DFT results

CdSn3Te4 (P4/mmm), Cu substituting for Sn (site 1 of 2), 1 in 12; BEEF-vdW (remark: doubtful: it includes the strain energy of another functional's geometry); substitutional energy: 0.77 eV
indium tin oxide In2SnO5 (#63), Pb at the In position, substitution level 1/8; LDA (remark: doubtful: it includes the strain energy of another functional's geometry); substitutional energy: 2.04 eV
ScAg3Zn2 intermetallic (#194), Hf at the Sc position, substitution level 1/6; PBEsol; substitutional energy: 0.85 eV
δ-MoN (P63mc), Ge substituting for Mo (site 1 of 2), 1 in 16; LDA (remark: doubtful: it includes the strain energy of another functional's geometry); substitutional energy: 4.45 eV
In2SnTe (I-42d), Ge substituting for Sn, 1 in 8; HSE06 (remark: doubtful: it includes the strain energy of another functional's geometry); substitutional energy: 0.03 eV
Sn2Ge2Se3Te (Pm), Bi substituting for Se (site 4 of 6), 1 in 12; rVV10; substitutional energy: 1.77 eV
WMo3S7Te (Pm), Nb substituting for Mo (site 2 of 3), 1 in 12; HSE06+D3(BJ) (remark: doubtful: it includes the strain energy of another functional's geometry); substitutional energy: -0.45 eV
ZrSnSe4 (Cmc21), P substituting for Se (site 4 of 4), 1 in 24; PET-MAD-S 1.6+D3(BJ) (machine-learned potential); substitutional energy: 1.12 eV
Ta5Mo intermetallic (#12), Sc at the Ta position (site 3 of 3), substitution level 1/20; SevenNet-0 (machine-learned potential); substitutional energy: 0.74 eV
MgMnSn (P4/nmm), Zn substituting for Mg, 1 in 8; PBEsol; substitutional energy: 0.36 eV
sodium strontium tin chloride Na2SrSnCl6 (#146), Ca at the Na position (site 1 of 2), substitution level 1/8; r²SCAN; substitutional energy: -0.03 eV
In3AlAs3Sb (#25), P at the Sb position, substitution level 1/4; AM05 (remark: doubtful: it includes the strain energy of another functional's geometry); substitutional energy: -0.48 eV
Cr4Fe5 intermetallic (#139), vanadium at the Cr position, substitution level 1/12; MACE-MPA-0 (machine-learned potential); substitutional energy: -0.46 eV
B-type yttria, Ta at the Y position (site 2 of 3), substitution level 1/18; HSE06 (remark: doubtful: it includes the strain energy of another functional's geometry); substitutional energy: 5.20 eV
strontium magnesium germanide SrMgGe (#62), P at the Ge position, substitution level 1/8; LDA (remark: doubtful: it includes the strain energy of another functional's geometry); substitutional energy: -0.44 eV
Sc4AgAl3 intermetallic (#47), Zr at the Sc position (next to 8 Al), substitution level 1/16; HSE06; substitutional energy: 0.29 eV
TiNbWAl5 (P4/mmm), Fe substituting for W, 1 in 4; PBEsol; substitutional energy: -0.56 eV
wurtz-stannite Ag2CdSiS4, Sb at the Cd position, substitution level 1/4; vdW-DF2 (remark: doubtful: it includes the strain energy of another functional's geometry); substitutional energy: 2.11 eV
A15 trichromium silicide, Nb at the Si position, substitution level 1/8; HSE06; substitutional energy: 3.31 eV
kesterite CZTS, Zr at the Cu position (site 1 of 2), substitution level 1/8; PET-OMAD-S (machine-learned potential); substitutional energy: -0.23 eV
Cd2GeAs4 (Pnma), Mn substituting for Ge, 1 in 4; PBEsol (remark: doubtful); substitutional energy: 1.19 eV
copper zinc silicon sulfide (#7), Pb at the Cu position (site 2 of 2), substitution level 1/8; N12 (remark: doubtful: it includes the strain energy of another functional's geometry); substitutional energy: 2.61 eV
In2Al6As3Sb5 (#160), Te at the Sb position (site 5 of 5), substitution level 1/15; HSE06 (remark: doubtful: it includes the strain energy of another functional's geometry); substitutional energy: 0.48 eV
yttrium hafnium oxide Y2HfO5 (#15), In at the Hf position, substitution level 1/4; PBEsol; substitutional energy: 7.95 eV